Simulation summary

Formula & Space group & Theory & Result \\
\hline
Ag1 Pt3 Sn6 & P$\bar{3}$m1, trigonal & r2SCAN & volumetric mass density 10.32 g cm⁻³; formation energy with respect to competing phases 122 meV atom⁻¹; E$_{coh}$ 4.22 eV/atom; density of states at the Fermi level 0.39 per eV per atom \\
O2 S1 Se1 Zr2 & P2$_1$, monoclinic & r2SCAN+rVV10 & volumetric mass density 5.63 g cm⁻³; formation energy with respect to competing phases 12 meV atom⁻¹; E$_{coh}$ 6.66 eV/atom \\
Au1 Ba3 O4 & Pmma, orthorhombic & r2SCAN & volumetric mass density 7.27 g cm⁻³; formation energy with respect to competing phases 20 meV atom⁻¹; E$_{coh}$ 4.84 eV/atom \\
Au4 Pt10 W1 & C2/m, monoclinic & r2SCAN & volumetric mass density 20.43 g cm⁻³; formation energy with respect to competing phases 61 meV atom⁻¹; E$_{coh}$ 5.29 eV/atom; density of states at the Fermi level 0.73 per eV per atom \\
Al8 As2 Cs1 Os8 Ru8 Ti6 & P4/mmm, tetragonal & r2SCAN & volumetric mass density 10.01 g cm⁻³; formation energy with respect to competing phases 79 meV atom⁻¹; E$_{coh}$ 6.03 eV/atom; density of states at the Fermi level 0.61 per eV per atom \\
Mg1 Se2 Zn1 & Pna2$_1$, orthorhombic & r2SCAN+rVV10 & volumetric mass density 4.24 g cm⁻³; formation energy with respect to competing phases 24 meV atom⁻¹; E$_{coh}$ 3.35 eV/atom \\
Co1 Fe3 Rh4 & Im$\bar{3}$m, cubic & r2SCAN & volumetric mass density 9.95 g cm⁻³; formation energy with respect to competing phases 4 meV atom⁻¹; E$_{coh}$ 5.24 eV/atom; density of states at the Fermi level 0.54 per eV per atom \\
In1 Mo1 Nb1 O7 & P$\bar{3}$, trigonal & r2SCAN+rVV10 & volumetric mass density 4.89 g cm⁻³; formation energy with respect to competing phases 129 meV atom⁻¹; E$_{coh}$ 5.78 eV/atom \\
Ga2 S2 Sb1 & P3, trigonal & r2SCAN+D4 & volumetric mass density 4.20 g cm⁻³; formation energy with respect to competing phases 25 meV atom⁻¹ \\
F1 Ge1 N1 & P$\bar{3}$m1, trigonal & vdW-DF-cx & volumetric mass density 4.26 g cm⁻³; formation energy with respect to competing phases 106 meV atom⁻¹ \\
Cs1 Ga1 In2 Te3 Th3 & Immm, orthorhombic & r2SCAN+rVV10 & volumetric mass density 7.31 g cm⁻³; formation energy with respect to competing phases 145 meV atom⁻¹; E$_{coh}$ 4.48 eV/atom; density of states at the Fermi level 0.34 per eV per atom \\
Sr2Pd6Si & Fm-3m & r2SCAN & volumetric mass density 8.38 g cm⁻³; formation energy with respect to competing phases 9 meV atom⁻¹; E$_{coh}$ 4.35 eV/atom; density of states at the Fermi level 0.35 per eV per atom \\